Computed values

GGA-PBEsol run on RhCo5Ni4 (P3m1), -0.75% biaxial strain in the (0001) plane finished: relative change in the (0001) interplanar spacing = 0.480 %
r²SCAN run on WTi2Mo2C5 (R3m), -3.6% biaxial strain in the (0001) plane finished: relative change in the (0001) interplanar spacing = 3.058 %
r²SCAN run on Co4CuAl5 (R-3m), +1% biaxial strain in the (0001) plane finished: relative change in the (0001) interplanar spacing = -0.453 %
HSE06+D3 run on Hf2ZrSn2Se10 (P-3m1), -1% biaxial strain in the (0001) plane finished: relative change in the (0001) interplanar spacing = 0.508 %
GGA-PBEsol run on MnTeS2 (R-3m), +1% biaxial strain in the (0001) plane finished: relative change in the (0001) interplanar spacing = -0.534 %
r²SCAN run on Pd2Pb (P63/mmc), +1% biaxial strain in the (0001) plane finished: relative change in the (0001) interplanar spacing = -0.730 %
HSE06 run on LaInS2 (R-3m), +3% biaxial strain in the (0001) plane finished: relative change in the (0001) interplanar spacing = -2.777 %
r²SCAN run on Ni3InSnS2 (R-3m), -1.5% biaxial strain in the (0001) plane finished: relative change in the (0001) interplanar spacing = 1.018 %
r²SCAN run on TiIrCuAl5 (P3m1), +3% biaxial strain in the (0001) plane finished: relative change in the (0001) interplanar spacing = -3.038 %
GGA-PBEsol run on Sb4MnSe8 (R-3m), +2.4% biaxial strain in the (0001) plane finished: relative change in the (0001) interplanar spacing = -2.154 %
r²SCAN+rVV10 run on Sc2SeTe2 (R3m), -2.4% biaxial strain in the (0001) plane finished: relative change in the (0001) interplanar spacing = 1.394 %
r²SCAN+rVV10 run on Ti2ZrSe5Te (P3m1), +1.5% biaxial strain in the (0001) plane finished: relative change in the (0001) interplanar spacing = -0.753 %
r²SCAN run on LuGaB2O6 (R-3), +3% biaxial strain in the (0001) plane finished: relative change in the (0001) interplanar spacing = -2.891 %
HSE06 run on NaBaLaBr6 (P3), -0.5% biaxial strain in the (0001) plane finished: relative change in the (0001) interplanar spacing = 0.553 %
r²SCAN run on Ga3AlBSb5 (R3m), +3% biaxial strain in the (0001) plane finished: relative change in the (0001) interplanar spacing = -1.261 %
r²SCAN+rVV10 run on Sn3HfS3Se5 (P3m1), -1% biaxial strain in the (0001) plane finished: relative change in the (0001) interplanar spacing = 0.722 %
r²SCAN run on BaIrGeO6 (P312), -1% biaxial strain in the (0001) plane finished: relative change in the (0001) interplanar spacing = 0.964 %
r²SCAN run on Mg3IrO6 (R-3), +1% biaxial strain in the (0001) plane finished: relative change in the (0001) interplanar spacing = -1.028 %
HSE06+D3 run on MgAl2GeO6 (P-3m1), -2.4% biaxial strain in the (0001) plane finished: relative change in the (0001) interplanar spacing = 1.844 %
r²SCAN run on InGaP2 (P3m1), -0.75% biaxial strain in the (0001) plane finished: relative change in the (0001) interplanar spacing = 0.324 %
GGA-PBEsol run on Cs2MnF6 (P-3m1), +1% biaxial strain in the (0001) plane finished: relative change in the (0001) interplanar spacing = -0.910 %
r²SCAN run on WAu5 (P-62m), +1.2% biaxial strain in the (0001) plane finished: relative change in the (0001) interplanar spacing = -1.170 %
r²SCAN+rVV10 run on Ge3Sc2Se3Te3 (R3m), +2.4% biaxial strain in the (0001) plane finished: relative change in the (0001) interplanar spacing = -2.618 %
r²SCAN run on Hf4AlC2Se (P-6m2), +1.5% biaxial strain in the (0001) plane finished: relative change in the (0001) interplanar spacing = -0.839 %
r²SCAN+D3(BJ) run on TlGaSTe (P3m1), +1% biaxial strain in the (0001) plane finished: relative change in the (0001) interplanar spacing = -0.760 %
HSE06 run on MgCd3S2Se2 (R3m), +1% biaxial strain in the (0001) plane finished: relative change in the (0001) interplanar spacing = -0.799 %
HSE06 run on SrMg2Sb2O8 (R-3), +2.25% biaxial strain in the (0001) plane finished: relative change in the (0001) interplanar spacing = -2.904 %
GGA-PBEsol run on Cs2NaMnH6 (P-3m1), +3% biaxial strain in the (0001) plane finished: relative change in the (0001) interplanar spacing = 0.211 %
GGA-PBEsol run on InYAl2N4 (P3m1), -3% biaxial strain in the (0001) plane finished: relative change in the (0001) interplanar spacing = 2.273 %
HSE06+D3 run on TiSHCl (R3m), +0.8% biaxial strain in the (0001) plane finished: relative change in the (0001) interplanar spacing = -0.241 %
GGA-PBEsol run on Nb4Mo2Co7 (R3m), +2.4% biaxial strain in the (0001) plane finished: relative change in the (0001) interplanar spacing = -1.577 %
HSE06 run on Sr3Al3Si2SbO14 (P321), +0.75% biaxial strain in the (0001) plane finished: relative change in the (0001) interplanar spacing = -0.556 %